single Ir adatom on the Ir_0.75Ru_0.25 surface alloy on Ir(111) (alloyed in the top layer only); r2SCAN+rVV10 (remark: the added element's arrangement is assumed); shortest distance to an Ir atom at the transition state of the lowest-barrier hop: 2.40 angstrom; Δz from the clean surface's topmost atom, at the saddle point of the hop with the lowest activation energy: 1.92 angstrom; Bader charge at the saddle point for the most favorable hop: -0.09 e; absolute value of the Hirshfeld-projected spin moment on the adatom, easiest-hop TS: 1.27 μ_B